tetragonal Cu<sub>2</sub>RhTi in I4/mmm, No. 139, Hf replacing Ti, 1 in 9; optB88-vdW (remark: doubtful: it includes the strain energy of another functional's geometry); substitutional energy -0.22 eV
tetragonal AgTe<sub>8</sub>V<sub>4</sub> in I-4m2, No. 119, S replacing Te (4-fold site), 1 in 16; r²SCAN; substitutional energy -0.43 eV
tetragonal In<sub>5</sub>Ti<sub>2</sub> in P4/mbm, No. 127, Ag replacing In (site 1 of 2), 1 in 20; r2SCAN+SOC (remark: doubtful: it includes the strain energy of another functional's geometry); substitutional energy 0.61 eV
chalcopyrite zinc silicon arsenide, Sb replacing As, 1 in 16; WC (remark: doubtful: it includes the strain energy of another functional's geometry); substitutional energy 0.71 eV
benitoite-type BaO<sub>9</sub>Si<sub>4</sub>, Se replacing O (3-fold site), 1 in 18; BLYP (remark: doubtful: it includes the strain energy of another functional's geometry); substitutional energy 4.87 eV
rhombohedral Hf<sub>3</sub>N<sub>8</sub>Zr<sub>5</sub> in R-3m, No. 166, Ti replacing Zr (site 3 of 3), 1 in 10; r²SCAN; substitutional energy 0.35 eV
Cd5HgO6 in C2/m, Zn substituting for Cd (site 2 of 3), 1 in 15; r2SCAN+SOC (remark: doubtful: it includes the strain energy of another functional's geometry); substitutional energy -0.12 eV
kesterite Cu<sub>2</sub>GeTe<sub>4</sub>Zn, Ga replacing Ge, 1 in 5; r2SCAN+D3(BJ)-ATM; substitutional energy -0.98 eV
orthorhombic Pd<sub>7</sub>Sb<sub>2</sub>Sn in Fmmm, No. 69, Ge replacing Sb, 1 in 6; PET-OMat-S (machine-learned potential); substitutional energy -0.16 eV
monoclinic InSbSn<sub>2</sub>Te<sub>5</sub> in P2<sub>1</sub>, No. 4, Hg replacing Sb, 1 in 4; BEEF-vdW (remark: doubtful: it includes the strain energy of another functional's geometry); substitutional energy 1.07 eV
orthorhombic CdHg<sub>3</sub>STe<sub>3</sub> in Amm2, No. 38, As replacing S, 1 in 4; r²SCAN; substitutional energy 1.11 eV
trigonal AsRhSc in P31m, No. 157, P replacing As (next to 6 Rh and 3 Sc), 1 in 9; SevenNet-l3i5 (machine-learned potential); substitutional energy -0.86 eV
Nb3In in P4/mmm, Ga substituting for In, 1 in 8; r2SCAN+SOC; substitutional energy -0.33 eV
4Hb-tantalum disulfide, Rh replacing Ta (site 1 of 2), 1 in 12; r2SCAN+SOC (remark: doubtful: it includes the strain energy of another functional's geometry); substitutional energy 1.79 eV
cubic Ba<sub>2</sub>GaSn<sub>6</sub> in Fm-3m, No. 225, Ge replacing Ga, 1 in 4; HSE06; substitutional energy 0.42 eV
KCdCO3F in P-6c2, Rb substituting for K, 1 in 6; SCAN+rVV10 (remark: doubtful: it includes the strain energy of another functional's geometry); substitutional energy 0.03 eV